Calculated properties

| Formula | Case | Method | Remark | Reaction energy ΔEr (product relative to isolated reactants) [eV] |
|---|---|---|---|---|
| amorphous SiO₂ surface with 4.1 fluorine atoms per square nanometer | etch step (*O)2SiF2 + H(g) → (*O)SiF2• + *OH (H• breaking the Si-O back bond, from the O side), at a site with one Si that starts bonded to F at 1.56, F at 1.58, O at 1.60 and O at 1.61 Å, whose 1.61 Å bond breaks, 1.45 nm² cell | r²SCAN+rVV10 | not checked against measurements; one patch of a glass that a learned potential made; one site of one small amorphous model; other bonds change too; the surface is metastable, as it has a lower form | 0.51 |